Calculated properties

MgTe [P42/mnm, No. 136], +0.5% [100] uniaxial strain by DFT-PBEsol → E_onset (α = 10 μm⁻¹) 3.305 eV, power reflection coefficient at 589 nm 21.01 %, 589 nm refractive index 2.693, k at 589 nm 0.000, 193 nm refractive index 1.418, k at 193 nm 2.336
CdTiSi2O7 [C2, No. 5] by DFT (r2SCAN) → E_onset (α = 10 μm⁻¹) 3.676 eV, power reflection coefficient at 589 nm 11.64 %, 589 nm refractive index 2.036, k at 589 nm 0.000, 193 nm refractive index 1.882, k at 193 nm 0.561
double perovskite Sr2AlTaO6, (110)-plane biaxial strain: +1.5%, cell clamped out of plane by r2SCAN0 → E_onset (α = 10 μm⁻¹) 6.815 eV, power reflection coefficient at 589 nm 9.951 %, 589 nm refractive index 1.922, k at 589 nm 0.000, 193 nm refractive index 2.447, k at 193 nm 0.025
NaScW2O8 [P-3m1] by r2SCAN+rVV10 → E_onset (α = 10 μm⁻¹) 4.909 eV, power reflection coefficient at 589 nm 10.32 %, 589 nm refractive index 1.947, k at 589 nm 0.000, 193 nm refractive index 1.761, k at 193 nm 1.319
Li2O [Pnma] by LAK → E_onset (α = 10 μm⁻¹) 7.226 eV, power reflection coefficient at 589 nm 6.122 %, 589 nm refractive index 1.657, k at 589 nm 0.000, 193 nm refractive index 1.968, k at 193 nm 0.000 [expt.: Li2O (cubic, Fm-3m): refractive index = 1.644 (at 589 nm, 298 K)]
CaGe3Te4 [Pm] by hybrid DFT (HSE06) → E_onset (α = 10 μm⁻¹) 1.290 eV, power reflection coefficient at 589 nm 53.69 %, 589 nm refractive index 4.194, k at 589 nm 3.041, 193 nm refractive index 1.311, k at 193 nm 2.140
ordered In0.25Al0.5Ga0.25As0.5Sb0.5 [Cm, No. 8] by hybrid DFT (HSE06) → E_onset (α = 10 μm⁻¹) 2.421 eV, power reflection coefficient at 589 nm 33.70 %, 589 nm refractive index 3.752, k at 589 nm 0.232, 193 nm refractive index 1.186, k at 193 nm 2.615
AuRhO2 [R-3m, No. 166], sheared by +3.6% between the [1-100] and [0001] axes by DFT (r2SCAN) → E_onset (α = 10 μm⁻¹) 1.538 eV, power reflection coefficient at 589 nm 41.41 %, 589 nm refractive index 3.587, k at 589 nm 1.856, 193 nm refractive index 1.829, k at 193 nm 1.214
TiSHCl [R3m] by DSH → E_onset (α = 10 μm⁻¹) 2.677 eV, power reflection coefficient at 589 nm 25.81 %, 589 nm refractive index 3.065, k at 589 nm 0.000, 193 nm refractive index 1.417, k at 193 nm 2.059
Cu2ZnSiS2Te2 [C2, No. 5] by hybrid DFT (HSE06) → E_onset (α = 10 μm⁻¹) 2.687 eV, power reflection coefficient at 589 nm 26.83 %, 589 nm refractive index 3.145, k at 589 nm 0.116, 193 nm refractive index 2.239, k at 193 nm 1.903
AgBC4As4 [P-43m, No. 215] by DFT (r2SCAN) → E_onset (α = 10 μm⁻¹) 2.952 eV, power reflection coefficient at 589 nm 17.62 %, 589 nm refractive index 2.447, k at 589 nm 0.000, 193 nm refractive index 1.464, k at 193 nm 0.529
NaLi2AcP2 [P-3m1, No. 164], +1.6% [0001] uniaxial strain by hybrid DFT (HSE06) → E_onset (α = 10 μm⁻¹) 2.179 eV, power reflection coefficient at 589 nm 31.70 %, 589 nm refractive index 3.533, k at 589 nm 0.377, 193 nm refractive index 2.086, k at 193 nm 2.501
SrSbAsO6 [P-31m, No. 162] by HSEsol → E_onset (α = 10 μm⁻¹) 5.433 eV, power reflection coefficient at 589 nm 8.155 %, 589 nm refractive index 1.800, k at 589 nm 0.000, 193 nm refractive index 2.038, k at 193 nm 0.403
CaHfN2 [I41/amd, No. 141] by hybrid DFT (HSE06) → E_onset (α = 10 μm⁻¹) 2.632 eV, power reflection coefficient at 589 nm 24.99 %, 589 nm refractive index 2.961, k at 589 nm 0.315, 193 nm refractive index 2.598, k at 193 nm 1.277
scheelite-type LuVO4 [I41/a], +3% uniaxial strain along [110] by MS1 → E_onset (α = 10 μm⁻¹) 3.396 eV, power reflection coefficient at 589 nm 18.62 %, 589 nm refractive index 2.518, k at 589 nm 0.000, 193 nm refractive index 2.086, k at 193 nm 1.235
BaSrSb2O6 [Cm] by LAK → E_onset (α = 10 μm⁻¹) 2.314 eV, power reflection coefficient at 589 nm 23.55 %, 589 nm refractive index 2.886, k at 589 nm 0.018, 193 nm refractive index 2.247, k at 193 nm 0.612
Ni2In-type SrF2, P = 6 GPa by DFT (r2SCAN) → E_onset (α = 10 μm⁻¹) 8.470 eV, power reflection coefficient at 589 nm 5.051 %, 589 nm refractive index 1.580, k at 589 nm 0.000, 193 nm refractive index 1.702, k at 193 nm 0.000 [expt.: SrF2 (Fm-3m) at ambient pressure: refractive index = 1.438 (at 589 nm, 298 K)]
Al2B6N5P3 [P3m1, No. 156], -2% [1-100] uniaxial strain by DFT (r2SCAN) → E_onset (α = 10 μm⁻¹) 3.718 eV, power reflection coefficient at 589 nm 21.42 %, 589 nm refractive index 2.723, k at 589 nm 0.023, 193 nm refractive index 3.055, k at 193 nm 1.374
In2Al5Sb6As [R3m] by hybrid DFT (HSE06) → E_onset (α = 10 μm⁻¹) 2.366 eV, power reflection coefficient at 589 nm 34.94 %, 589 nm refractive index 3.882, k at 589 nm 0.182, 193 nm refractive index 0.977, k at 193 nm 2.458
CsAgCdTe2 [I-4m2, No. 119] by rev-vdW-DF2 → E_onset (α = 10 μm⁻¹) 2.288 eV, power reflection coefficient at 589 nm 29.43 %, 589 nm refractive index 3.335, k at 589 nm 0.337, 193 nm refractive index 1.069, k at 193 nm 1.810
CoCl3 [C2/m] by QSGW → E_onset (α = 10 μm⁻¹) 4.981 eV, power reflection coefficient at 589 nm 12.78 %, 589 nm refractive index 2.113, k at 589 nm 0.000, 193 nm refractive index 2.822, k at 193 nm 1.474
cubic K2ReCl6 by evGW@r2SCAN (remark: not the ground state) → E_onset (α = 10 μm⁻¹) 6.302 eV, power reflection coefficient at 589 nm 7.171 %, 589 nm refractive index 1.732, k at 589 nm 0.000, 193 nm refractive index 2.560, k at 193 nm 0.398
Sn3CdS4 [P-43m, No. 215] by DFT (r2SCAN) → E_onset (α = 10 μm⁻¹) 1.718 eV, power reflection coefficient at 589 nm 30.03 %, 589 nm refractive index 3.084, k at 589 nm 0.975, 193 nm refractive index 1.351, k at 193 nm 2.204
ordered AlAs0.75Sb0.25 [I-42m, No. 121] by hybrid DFT (HSE06) → E_onset (α = 10 μm⁻¹) 3.157 eV, power reflection coefficient at 589 nm 27.10 %, 589 nm refractive index 3.170, k at 589 nm 0.068, 193 nm refractive index 1.553, k at 193 nm 2.818
ordered Mg0.75Zn0.25Ge2O5 [Pm, No. 6] by hybrid DFT (HSE06) → E_onset (α = 10 μm⁻¹) 5.926 eV, power reflection coefficient at 589 nm 8.727 %, 589 nm refractive index 1.839, k at 589 nm 0.000, 193 nm refractive index 2.158, k at 193 nm 0.250
Ag2HgSiS4 [Pmn21], -4.5% biaxial strain in the (001) plane by GW (G0W0@PBEsol) → E_onset (α = 10 μm⁻¹) 2.694 eV, power reflection coefficient at 589 nm 23.93 %, 589 nm refractive index 2.908, k at 589 nm 0.133, 193 nm refractive index 2.337, k at 193 nm 1.645
ordered ZrAuAl0.25Ga0.75 [P-43m, No. 215] by hybrid DFT (HSE06) → E_onset (α = 10 μm⁻¹) 1.264 eV, power reflection coefficient at 589 nm 46.01 %, 589 nm refractive index 4.870, k at 589 nm 1.275, k at 193 nm 1.992
H2Ca2O3 [P-3m1], -1.6% uniaxial strain along [11-20] by hybrid DFT (HSE06) → E_onset (α = 10 μm⁻¹) 6.698 eV, power reflection coefficient at 589 nm 6.294 %, 589 nm refractive index 1.670, k at 589 nm 0.000, 193 nm refractive index 2.025, k at 193 nm 0.077
Sn3PbO8 [Pm] by revTPSS → E_onset (α = 10 μm⁻¹) 2.236 eV, power reflection coefficient at 589 nm 20.00 %, 589 nm refractive index 2.538, k at 589 nm 0.414, 193 nm refractive index 2.093, k at 193 nm 0.563
SnNb2O6 [C2/c] by r2SCAN0 → E_onset (α = 10 μm⁻¹) 3.692 eV, power reflection coefficient at 589 nm 16.88 %, 589 nm refractive index 2.394, k at 589 nm 0.000, 193 nm refractive index 2.767, k at 193 nm 1.460
PbSnO3 [C2/m, No. 12] by hybrid DFT (HSE06) → E_onset (α = 10 μm⁻¹) 3.726 eV, power reflection coefficient at 589 nm 14.93 %, 589 nm refractive index 2.259, k at 589 nm 0.000, 193 nm refractive index 2.180, k at 193 nm 0.953
InPbGaF6 [P312, No. 149] by DFT-PBEsol → E_onset (α = 10 μm⁻¹) 3.593 eV, power reflection coefficient at 589 nm 9.199 %, 589 nm refractive index 1.871, k at 589 nm 0.000, k at 193 nm 0.660